Calculated properties

Task: estimate the r2SCAN + Kubo-Greenwood on PBEsol geometries result for Ta lattice sites left vacant at random in TaN (tantalum(III) nitride) [No. 187] (c = 2.9/100 per lattice site, or 6% relative to Ta sites only, static ions, directional average) (remark: not checked against measurements; the cells have too few levels near the Fermi level for a sure extrapolation; unreliable and perhaps mostly an artifact, as the method gives even the perfect crystal a sizable resistivity; the host has few or slow carriers, so it may be off severalfold).
Answer: residual resistivity ρ0 705 μΩ·cm and residual electrical resistivity normalized by defect concentration 240 μΩ cm per % of sites

Task: estimate the LDA + Kubo-Greenwood on PBEsol geometries result for randomly placed Ir atoms on Si sites in IrSi [Pnma] (6.0 per 100 lattice sites, or 12% of the Si sites, atoms at rest, averaged over directions) (remark: not checked against measurements; part may come from the host's own distortion; a cell changed shape, which a film might not allow).
Answer: residual resistivity ρ0 214 μΩ·cm and residual electrical resistivity normalized by defect concentration 36 μΩ cm per % of sites

Task: estimate the PBEsol + Kubo-Greenwood result for random substitution of silicon by molybdenum in MoSi2 (moly disilicide) [No. 139] (c = 3.2/100 per lattice site, or 5% relative to Si sites only, static ions, directional average) (remark: not checked against measurements; the true value may be far higher, owing to localization; the host has few or slow carriers, so it may be off severalfold; run without spin, though such a defect may be magnetic).
Answer: residual resistivity ρ0 384 μΩ·cm and residual electrical resistivity normalized by defect concentration 120 μΩ cm per % of sites

Q: What does LDA + Kubo-Greenwood on PBEsol geometries give for atomic site-swapping disorder in PdAl [No. 198] (direction-averaged, atomic motion neglected, long-range order 0.75, ordered limit 1, random limit 0) (remark: not checked against measurements)?
A: The residual resistivity ρ0 is 88.3 μΩ·cm.

Q: What does LDA + Kubo-Greenwood on PBEsol geometries give for N atoms randomly occupying interstitial sites in W (wolfram) [No. 229] (12.0 defects per 100 lattice sites, static lattice, directionally averaged) (remark: not checked against measurements; spin-orbit coupling, which is left out, would probably raise it)?
A: The residual resistivity ρ0 is 62.5 μΩ·cm and the residual electrical resistivity normalized by defect concentration is 5.2 μΩ cm per % of sites.

Q: What does LDA + Kubo-Greenwood on PBEsol geometries give for antisite disorder in WSi2 [I4/mmm] (long-range order parameter 0.50, where 1 is ordered and 0 random, atoms at rest, averaged over directions) (remark: not checked against measurements; the host has few or slow carriers, so it may be off severalfold; spin-orbit coupling, which is left out, would probably raise it; the lattice partly rebuilt itself on relaxing; a cell changed shape, which a film might not allow)?
A: The residual resistivity ρ0 is 239 μΩ·cm.

Q: What does LDA + Kubo-Greenwood on PBEsol geometries give for randomly placed Al atoms on Ta sites in Ta [Im-3m] (6.0 per 100 lattice sites, atoms at rest, averaged over directions) (remark: not checked against measurements)?
A: The residual resistivity ρ0 is 29.9 μΩ·cm and the residual electrical resistivity normalized by defect concentration is 5.0 μΩ cm per % of sites.

Task: estimate the PBEsol + Kubo-Greenwood result for randomly placed W vacancies in WC [P-6m2] (2.9 per 100 lattice sites, or 6% of the W sites, atoms at rest, averaged over directions) (remark: not checked against measurements).
Answer: residual resistivity ρ0 208 μΩ·cm and residual electrical resistivity normalized by defect concentration 71 μΩ cm per % of sites

Task: estimate the LDA + Kubo-Greenwood on PBEsol geometries result for B atoms randomly occupying interstitial sites in Cu (copper) [No. 225] (2.9 defects per 100 lattice sites, static lattice, directionally averaged) (remark: not checked against measurements).
Answer: residual resistivity ρ0 12.2 μΩ·cm and residual electrical resistivity normalized by defect concentration 4.2 μΩ cm per % of sites

Task: estimate the PBEsol + Kubo-Greenwood result for O atoms randomly occupying interstitial sites in CoSi2 (cobalt disilicide) [No. 225] (5.8 defects per 100 lattice sites, static lattice, directionally averaged) (remark: not checked against measurements; not fully relaxed).
Answer: residual resistivity ρ0 58.8 μΩ·cm and residual electrical resistivity normalized by defect concentration 10 μΩ cm per % of sites

Task: estimate the r2SCAN + Kubo-Greenwood on PBEsol geometries result for O atoms randomly occupying interstitial sites in Mo (molybdenum) [No. 229] (6.0 defects per 100 lattice sites, static lattice, directionally averaged) (remark: not checked against measurements; not fully relaxed).
Answer: residual resistivity ρ0 44.6 μΩ·cm and residual electrical resistivity normalized by defect concentration 7.4 μΩ cm per % of sites

Task: estimate the PBEsol + Kubo-Greenwood result for random substitution of aluminum by tantalum in Al3Ta (tantalum trialuminide) [No. 139] (DO22 structure, 6.2 defects/100 lattice sites = 8% of Al positions, stationary atoms, avg. over all directions) (remark: not checked against measurements; the true value may be far higher, owing to localization; the host has few or slow carriers, so it may be off severalfold; spin-orbit coupling, which is left out, would probably raise it).
Answer: residual resistivity ρ0 279 μΩ·cm and residual electrical resistivity normalized by defect concentration 45 μΩ cm per % of sites

Q: What does PBEsol + Kubo-Greenwood give for random substitution of zirconium by aluminum in Al3Zr (zirconium trialuminide) [No. 139] (Strukturbericht D023, 5.8 defects/100 lattice sites = 23% of Zr sites, directional average without thermal displacements) (remark: not checked against measurements)?
A: The residual resistivity ρ0 is 104 μΩ·cm and the residual electrical resistivity normalized by defect concentration is 18 μΩ cm per % of sites.

Q: What does PBEsol + Kubo-Greenwood give for random substitution of hafnium by tungsten in HfN (hafnium(III) nitride) [No. 225] (c = 2.9/100 per lattice site, or 6% relative to Hf sites only, static ions, directional average) (remark: not checked against measurements)?
A: The residual resistivity ρ0 is 21.2 μΩ·cm and the residual electrical resistivity normalized by defect concentration is 7.3 μΩ cm per % of sites.

Q: What does LDA + Kubo-Greenwood on PBEsol geometries give for H atoms randomly occupying interstitial sites in Ti (titanium) [No. 194] (3.1 defects per 100 lattice sites, static lattice, directionally averaged) (remark: not checked against measurements; the extrapolation to zero broadening is over 20% unsure; unreliable and perhaps mostly an artifact, as the method gives even the perfect crystal a sizable resistivity)?
A: The residual resistivity ρ0 is 19.7 μΩ·cm and the residual electrical resistivity normalized by defect concentration is 6.3 μΩ cm per % of sites.

Task: estimate the LDA + Kubo-Greenwood on PBEsol geometries result for random substitution of nitrogen by hydrogen in Mo2N (dimolybdenum nitride) [No. 141] (c = 3.1/100 per lattice site, or 9% relative to N sites only, static ions, directional average) (remark: not checked against measurements; may be somewhat high, as the method gives the perfect crystal a resistivity too; the perfect host distorts too; even the perfect host changes shape in PBEsol, so it may not keep this structure).
Answer: residual resistivity ρ0 46.0 μΩ·cm and residual electrical resistivity normalized by defect concentration 15 μΩ cm per % of sites

Task: estimate the r2SCAN + Kubo-Greenwood on PBEsol geometries result for randomly placed interstitial H atoms in NiSi2 [Fm-3m] (5.8 per 100 lattice sites, atoms at rest, averaged over directions) (remark: not checked against measurements; the extrapolation to zero broadening is over 20% unsure; may be somewhat high, as the method gives the perfect crystal a resistivity too).
Answer: residual resistivity ρ0 9.1 μΩ·cm and residual electrical resistivity normalized by defect concentration 1.6 μΩ cm per % of sites

Task: estimate the PBEsol + Kubo-Greenwood result for O atoms randomly occupying interstitial sites in TiSi2 (titanium disilicide) [No. 63] (3.0 defects per 100 lattice sites, static lattice, directionally averaged) (remark: not checked against measurements).
Answer: residual resistivity ρ0 88.0 μΩ·cm and residual electrical resistivity normalized by defect concentration 29 μΩ cm per % of sites

Task: estimate the PBEsol + Kubo-Greenwood result for random substitution of carbon by nitrogen in TaC (tantalum(IV) carbide) [No. 225] (c = 5.8/100 per lattice site, or 12% relative to C sites only, static ions, directional average) (remark: not checked against measurements).
Answer: residual resistivity ρ0 12.5 μΩ·cm and residual electrical resistivity normalized by defect concentration 2.2 μΩ cm per % of sites

Q: What does r2SCAN + Kubo-Greenwood on PBEsol geometries give for random substitution of silicon by nickel in Ni2Si (dinickel silicide) [No. 62] (c = 12.0/100 per lattice site, or 36% relative to Si sites only, static ions, directional average) (remark: not checked against measurements; a cell changed shape, which a film might not allow)?
A: The residual resistivity ρ0 is 61.1 μΩ·cm and the residual electrical resistivity normalized by defect concentration is 5.1 μΩ cm per % of sites.

Q: What does LDA + Kubo-Greenwood on PBEsol geometries give for random substitution of silicon by zirconium in ZrSi2 (zirconium disilicide) [No. 63] (c = 5.9/100 per lattice site, or 9% relative to Si sites only, static ions, directional average) (remark: not checked against measurements; the lattice partly rebuilt itself on relaxing)?
A: The residual resistivity ρ0 is 186 μΩ·cm and the residual electrical resistivity normalized by defect concentration is 32 μΩ cm per % of sites.

Task: estimate the PBEsol + Kubo-Greenwood result for randomly placed Si vacancies in Pd2Si [P-62m] (3.2 per 100 lattice sites, or 10% of the Si sites, atoms at rest, averaged over directions) (remark: not checked against measurements; part may come from the host's own distortion; many defects may have changed form on relaxing).
Answer: residual resistivity ρ0 64.8 μΩ·cm and residual electrical resistivity normalized by defect concentration 20 μΩ cm per % of sites

Q: What does r2SCAN + Kubo-Greenwood on PBEsol geometries give for randomly placed Al vacancies in RhAl [Pm-3m] (2.8 per 100 lattice sites, or 6% of the Al sites, atoms at rest, averaged over directions) (remark: not checked against measurements; the extrapolation to zero broadening is over 20% unsure)?
A: The residual resistivity ρ0 is 11.6 μΩ·cm and the residual electrical resistivity normalized by defect concentration is 4.1 μΩ cm per % of sites.

Q: What does r2SCAN + Kubo-Greenwood on PBEsol geometries give for non-crystalline Rh80P20 (quenched from the melt, no thermal motion) (remark: this method missed its lab check on glasses; a learned potential made the glass)?
A: The residual resistivity ρ0 is 97.1 μΩ·cm.

Q: What does r2SCAN + Kubo-Greenwood on PBEsol geometries give for atomic site-swapping disorder in Al3Ir [No. 194] (direction-averaged, atomic motion neglected, long-range order 0.00, ordered limit 1, random limit 0) (remark: not checked against measurements; the perfect host distorts too; the lattice partly rebuilt itself on relaxing; a cell changed shape, which a film might not allow; not fully relaxed)?
A: The residual resistivity ρ0 is 206 μΩ·cm.

Q: What does LDA + Kubo-Greenwood on PBEsol geometries give for non-crystalline CaSi2 (quenched from the melt, no thermal motion) (remark: the same calculation in r2SCAN missed its lab check on glasses; the true value may be far higher, owing to localization; such Si-rich glasses come out far too low; functionals differ widely on it; a learned potential made the glass)?
A: The residual resistivity ρ0 is 645 μΩ·cm.

Task: estimate the LDA + Kubo-Greenwood on PBEsol geometries result for Si lattice sites left vacant at random in Mo3Si (trimolybdenum silicide) [No. 223] (c = 3.1/100 per lattice site, or 12% relative to Si sites only, static ions, directional average) (remark: not checked against measurements; the extrapolation to zero broadening is over 20% unsure).
Answer: residual resistivity ρ0 27.4 μΩ·cm and residual electrical resistivity normalized by defect concentration 8.8 μΩ cm per % of sites

Task: estimate the LDA + Kubo-Greenwood on PBEsol geometries result for non-crystalline Ta48Al12C40 (quenched from the melt, no thermal motion) (remark: the same calculation in r2SCAN missed its lab check on glasses; some light atoms bonded to each other; one sample is partly crystalline; a learned potential made the glass).
Answer: residual resistivity ρ0 202 μΩ·cm

Task: estimate the PBEsol + Kubo-Greenwood result for randomly placed N vacancies in TiN [Fm-3m] (5.8 per 100 lattice sites, or 12% of the N sites, atoms at rest, averaged over directions) (remark: not checked against measurements).
Answer: residual resistivity ρ0 77.8 μΩ·cm and residual electrical resistivity normalized by defect concentration 13 μΩ cm per % of sites

Task: estimate the r2SCAN + Kubo-Greenwood on PBEsol geometries result for atomic site-swapping disorder in Pt2Al3 [No. 164] (direction-averaged, atomic motion neglected, long-range order 0.75, ordered limit 1, random limit 0) (remark: not checked against measurements; spin-orbit coupling, which is left out, would probably raise it).
Answer: residual resistivity ρ0 117 μΩ·cm

Task: estimate the PBEsol + Kubo-Greenwood result for randomly placed Si atoms on Ta sites in Ta2N [P-3m1] (3.0 per 100 lattice sites, or 5% of the Ta sites, atoms at rest, averaged over directions) (remark: not checked against measurements; many defects may have changed form on relaxing).
Answer: residual resistivity ρ0 38.8 μΩ·cm and residual electrical resistivity normalized by defect concentration 13 μΩ cm per % of sites

Task: estimate the r2SCAN + Kubo-Greenwood on PBEsol geometries result for atomic site-swapping disorder in Al3Sc (scandium trialuminide) [No. 221] (direction-averaged, atomic motion neglected, long-range order 0.49, ordered limit 1, random limit 0) (remark: not checked against measurements).
Answer: residual resistivity ρ0 87.4 μΩ·cm